According to DFT-r2SCAN, MoOs₅Si₄ in P4/mmm has a density of 14.73 g/cm³, a decomposition energy (negative if stable) of 28 meV/atom, a cohesive energy (E_coh) of 6.78 eV atom⁻¹ and an electronic density of states at the Fermi level N(EF) of 0.33 per eV per atom.